First-principles data

Ca2SnGe, film with its surfaces parallel to the (010) planes, slab thickness of about 9 Å, indexed in the ordered cell, Ca atoms nearest the surface replaced with Li
functional: HSE
work function: 3.94 eV